Computed values

Calculations on Pd₂CuGe₄ in R3̄m, rhombohedral with r2SCAN meta-GGA yield an average atomic basin volume of palladium from Bader analysis of 18.1 Å3, an average atomic basin volume of copper from Bader analysis of 13.0 Å3 and an average atomic basin volume of germanium from Bader analysis of 17.4 Å3.
With r2SCAN+rVV10, we obtain for Ra₂AcAg₅S₆ in C2/m, monoclinic an average atomic basin volume of silver from Bader analysis of 19.9 Å3, an average atomic basin volume of radium from Bader analysis of 29.8 Å3, an average atomic basin volume of actinium from Bader analysis of 23.8 Å3 and an average atomic basin volume of sulfur from Bader analysis of 26.9 Å3.
With r2SCAN+rVV10, we obtain for rocksalt TbSb an average atomic basin volume of terbium from Bader analysis of 18.6 Å3 and an average atomic basin volume of antimony from Bader analysis of 40.5 Å3.
With r2SCAN meta-GGA, we obtain for NbFeAl in Amm2 an average atomic basin volume of niobium from Bader analysis of 16.3 Å3, an average atomic basin volume of iron from Bader analysis of 17.4 Å3 and an average atomic basin volume of aluminum from Bader analysis of 9.9 Å3.
With r2SCAN+rVV10, we obtain for C12H18CdN2O6 in C2/c an average atomic basin volume of nitrogen from Bader analysis of 11.8 Å3, an average atomic basin volume of hydrogen from Bader analysis of 5.7 Å3, an average atomic basin volume of cadmium from Bader analysis of 15.4 Å3, an average atomic basin volume of carbon from Bader analysis of 7.6 Å3 and an average atomic basin volume of oxygen from Bader analysis of 15.7 Å3.
Calculations on Y₂AlVO₆ in P2₁/c, monoclinic with r2SCAN+U yield an average atomic basin volume of yttrium from Bader analysis of 11.9 Å3, an average atomic basin volume of aluminum from Bader analysis of 3.1 Å3, an average atomic basin volume of vanadium from Bader analysis of 7.6 Å3 and an average atomic basin volume of oxygen from Bader analysis of 12.1 Å3.
With r2SCAN+rVV10, we obtain for Sr₃CaPa₂P₆ in C2/m, monoclinic an average atomic basin volume of strontium from Bader analysis of 19.3 Å3, an average atomic basin volume of calcium from Bader analysis of 13.9 Å3, an average atomic basin volume of protactinium from Bader analysis of 20.5 Å3 and an average atomic basin volume of phosphorus from Bader analysis of 33.1 Å3.
Calculations on SrPd2GaSb in P4/nmm with r2SCAN meta-GGA yield an average atomic basin volume of strontium from Bader analysis of 18.9 Å3, an average atomic basin volume of palladium from Bader analysis of 22.6 Å3, an average atomic basin volume of gallium from Bader analysis of 17.8 Å3 and an average atomic basin volume of antimony from Bader analysis of 26.1 Å3.
Calculations on K₂Pt(H₂O₂)(CN)₄ in C2/c, monoclinic with r2SCAN meta-GGA yield an average atomic basin volume of potassium from Bader analysis of 21.8 Å3, an average atomic basin volume of platinum from Bader analysis of 18.8 Å3, an average atomic basin volume of carbon from Bader analysis of 11.0 Å3, an average atomic basin volume of oxygen from Bader analysis of 15.7 Å3, an average atomic basin volume of nitrogen from Bader analysis of 23.0 Å3 and an average atomic basin volume of hydrogen from Bader analysis of 1.8 Å3.
Calculations on Ba₃LaRh₂O₉ in P3̄m1, trigonal with r2SCAN meta-GGA yield an average atomic basin volume of barium from Bader analysis of 22.6 Å3, an average atomic basin volume of lanthanum from Bader analysis of 16.8 Å3, an average atomic basin volume of rhodium from Bader analysis of 10.4 Å3 and an average atomic basin volume of oxygen from Bader analysis of 12.7 Å3.
With r2SCAN meta-GGA, we obtain for Co₁₃Ni₂ in P1̄, triclinic an average atomic basin volume of cobalt from Bader analysis of 10.9 Å3 and an average atomic basin volume of nickel from Bader analysis of 11.2 Å3.
Calculations on Mg₃Co₂P₂ in Cmcm, orthorhombic with r2SCAN meta-GGA yield an average atomic basin volume of magnesium from Bader analysis of 5.9 Å3, an average atomic basin volume of cobalt from Bader analysis of 17.8 Å3 and an average atomic basin volume of phosphorus from Bader analysis of 23.9 Å3.
With r2SCAN meta-GGA, we obtain for Yb₅Si₄ in Pnma, orthorhombic an average atomic basin volume of ytterbium from Bader analysis of 17.5 Å3 and an average atomic basin volume of silicon from Bader analysis of 30.5 Å3.
With r2SCAN+U, we obtain for CaMn₃(P₂O₇)₂ in P2₁/c, monoclinic an average atomic basin volume of calcium from Bader analysis of 12.9 Å3, an average atomic basin volume of manganese from Bader analysis of 10.1 Å3, an average atomic basin volume of phosphorus from Bader analysis of 2.8 Å3 and an average atomic basin volume of oxygen from Bader analysis of 14.8 Å3.
With r2SCAN meta-GGA, we obtain for HoPd2Ge2 in I4/mmm an average atomic basin volume of holmium from Bader analysis of 16.8 Å3, an average atomic basin volume of palladium from Bader analysis of 18.8 Å3 and an average atomic basin volume of germanium from Bader analysis of 17.7 Å3.
With r2SCAN meta-GGA, we obtain for CuAg₈Zn₂ in C2/m, monoclinic an average atomic basin volume of copper from Bader analysis of 13.5 Å3, an average atomic basin volume of silver from Bader analysis of 17.2 Å3 and an average atomic basin volume of zinc from Bader analysis of 13.6 Å3.
With r2SCAN meta-GGA, we obtain for Pd₆Ge₂S in P6̄2m, hexagonal an average atomic basin volume of palladium from Bader analysis of 15.6 Å3, an average atomic basin volume of germanium from Bader analysis of 13.2 Å3 and an average atomic basin volume of sulfur from Bader analysis of 14.5 Å3.
Calculations on Co4Sn5 in P21/m with r2SCAN meta-GGA yield an average atomic basin volume of cobalt from Bader analysis of 14.5 Å3 and an average atomic basin volume of tin from Bader analysis of 20.5 Å3.
With r2SCAN meta-GGA, we obtain for Y₃Rh₉Sn₃P₂ in P6̄2m, hexagonal an average atomic basin volume of yttrium from Bader analysis of 13.9 Å3, an average atomic basin volume of rhodium from Bader analysis of 18.3 Å3, an average atomic basin volume of tin from Bader analysis of 17.3 Å3 and an average atomic basin volume of phosphorus from Bader analysis of 13.7 Å3.
With r2SCAN meta-GGA, we obtain for KBaGaF₆ in P312, trigonal an average atomic basin volume of potassium from Bader analysis of 18.6 Å3, an average atomic basin volume of barium from Bader analysis of 27.3 Å3, an average atomic basin volume of gallium from Bader analysis of 6.5 Å3 and an average atomic basin volume of fluorine from Bader analysis of 16.7 Å3.
Calculations on SrScBi₂ in R3̄m, rhombohedral with r2SCAN+rVV10 yield an average atomic basin volume of strontium from Bader analysis of 21.2 Å3, an average atomic basin volume of scandium from Bader analysis of 13.2 Å3 and an average atomic basin volume of bismuth from Bader analysis of 47.4 Å3.
With r2SCAN meta-GGA, we obtain for InBS₂ in R3̄m, rhombohedral an average atomic basin volume of indium from Bader analysis of 29.1 Å3, an average atomic basin volume of boron from Bader analysis of 3.7 Å3 and an average atomic basin volume of sulfur from Bader analysis of 25.4 Å3.
Calculations on cubic BP with r2SCAN meta-GGA yield an average atomic basin volume of boron from Bader analysis of 6.5 Å3 and an average atomic basin volume of phosphorus from Bader analysis of 16.9 Å3.
Calculations on Cs₂Rb₃H₅ in C2/m, monoclinic with r2SCAN+rVV10 yield an average atomic basin volume of cesium from Bader analysis of 43.2 Å3, an average atomic basin volume of rubidium from Bader analysis of 31.5 Å3 and an average atomic basin volume of hydrogen from Bader analysis of 20.5 Å3.
With r2SCAN+U, we obtain for Cs₂RbPuO₅ in Immm, orthorhombic an average atomic basin volume of cesium from Bader analysis of 34.6 Å3, an average atomic basin volume of rubidium from Bader analysis of 27.6 Å3, an average atomic basin volume of plutonium from Bader analysis of 12.9 Å3 and an average atomic basin volume of oxygen from Bader analysis of 16.1 Å3.
Calculations on Eu₂YTaO₆ in P2₁/c, monoclinic with r2SCAN meta-GGA yield an average atomic basin volume of europium from Bader analysis of 17.6 Å3, an average atomic basin volume of yttrium from Bader analysis of 12.1 Å3, an average atomic basin volume of tantalum from Bader analysis of 9.1 Å3 and an average atomic basin volume of oxygen from Bader analysis of 13.8 Å3.
With r2SCAN meta-GGA, we obtain for Sc2MgNi2 in P4/mbm an average atomic basin volume of scandium from Bader analysis of 11.8 Å3, an average atomic basin volume of magnesium from Bader analysis of 8.9 Å3 and an average atomic basin volume of nickel from Bader analysis of 26.4 Å3.
With r2SCAN+rVV10, we obtain for C₂₄H₂₆Cr in P1̄, triclinic an average atomic basin volume of chromium from Bader analysis of 13.0 Å3, an average atomic basin volume of carbon from Bader analysis of 10.3 Å3 and an average atomic basin volume of hydrogen from Bader analysis of 7.1 Å3.
Calculations on Ir₂Cu₃Zn₄ in C2/m, monoclinic with r2SCAN meta-GGA yield an average atomic basin volume of iridium from Bader analysis of 19.1 Å3, an average atomic basin volume of copper from Bader analysis of 11.6 Å3 and an average atomic basin volume of zinc from Bader analysis of 11.0 Å3.
Calculations on C₁₉H₁₃BrO₂ in P2₁, monoclinic with r2SCAN+rVV10 yield an average atomic basin volume of carbon from Bader analysis of 10.3 Å3, an average atomic basin volume of hydrogen from Bader analysis of 6.5 Å3, an average atomic basin volume of oxygen from Bader analysis of 15.7 Å3 and an average atomic basin volume of bromine from Bader analysis of 36.2 Å3.
Calculations on Sc₃NbO in Pm3̄m, cubic with r2SCAN meta-GGA yield an average atomic basin volume of scandium from Bader analysis of 12.7 Å3, an average atomic basin volume of niobium from Bader analysis of 37.0 Å3 and an average atomic basin volume of oxygen from Bader analysis of 11.8 Å3.
With r2SCAN+rVV10, we obtain for Tl₂ThPuSe₄ in P2/m, monoclinic an average atomic basin volume of thallium from Bader analysis of 31.5 Å3, an average atomic basin volume of thorium from Bader analysis of 22.7 Å3, an average atomic basin volume of plutonium from Bader analysis of 23.0 Å3 and an average atomic basin volume of selenium from Bader analysis of 33.6 Å3.